{"compound": "Si0.5Ge0.5(100)-(2×1), with one H on each dimer atom", "system": "etch step (*Ge)2(*GeH)SiF + HF(g) + H2O(g) → (*Ge)(*GeH)SiF2 + *GeH + H2O(g) (HF breaking the Si-Ge back bond, with H2O as the proton's relay), at the Si that starts bonded to F at 1.61, Ge at 2.38, Ge at 2.39 and Ge at 2.45 Å, whose 2.39 Å bond breaks, 1.22 nm² cell", "method": "r2SCAN+rVV10", "remark": "one random arrangement of the alloy; the saddle covers only a later part of the step", "Si-F distance at the transition state (a bond that the reaction forms) [Å]": 1.65, "O-H distance at the transition state (a bond that the reaction forms) [Å]": 0.99, "Ge-H distance at the transition state (a bond that the reaction forms) [Å]": 1.97, "scissile F–H bond length in the transition structure [Å]": 1.67, "scissile O–H bond length in the transition structure [Å]": 1.11, "scissile Si–Ge bond length in the transition structure [Å]": 3.22}